1. Pb2ZrSnO6 (space group P4mm, No. 99): DFT (PBEsol) V/N 14 Å³/atom
2. Al2AsN (space group F-43m, No. 216): DFT (PBEsol) V/N 16 Å³/atom